Computed values

Formula	Space group	Theory	Calculated VBM–CBM gap [eV]
Bi2HgPuO8	Cmmm	DFT-HSE06	0.00